| Crystal | Space group | Theory | Result |
|---|---|---|---|
| BaPd2As2 | P4/mmm | r2SCAN | electrical resistivity due to phonon scattering at room temperature in the direction of highest conductivity, calculated with r²SCAN 22.57 uOhm cm; ratio of the largest to the smallest principal resistivity calculated with r2SCAN 2.19; phonon-limited resistivity at 77 K from the Ziman formula (r2SCAN) 5.60 uOhm cm; phonon-limited (1/ρ)(dρ/dT) at room temperature from r2SCAN 0.35 % per K; Drude relaxation time at room temperature (r2SCAN) 9.9 fs; plasma energy ħω_p (r2SCAN) 4.24 eV |
| Cs2LiPS4 | C2/c | r2SCAN | total magnetic moment per atom 0.00 μB per atom |
| ZrTcZn | Cmcm | PBE | mean atomic volume 17.3 Å³ per atom |
| Zr3Mo3Si2P | P-62m | PBE | transport spin polarisation P_t (negative for minority spin) 0.0 % |
| Na2PdPtH6 | Fm-3m | r2SCAN | mass density 6.28 g/cc; atomisation energy per atom 2.96 eV atom⁻¹; DOS at E_F 0.117 per eV per atom |
| RbBi2F7 | Cmm2 | PBE0 | E_form -2.57 eV atom⁻¹ |
| In2Ga4O9 | P63/mcm | an optimally tuned hybrid with spin-orbit coupling | computed bandgap 4.18 eV |
| SnGeCl2F2 | P21 | r2SCAN+rVV10 | total magnetic moment per atom 0.00 μB per atom |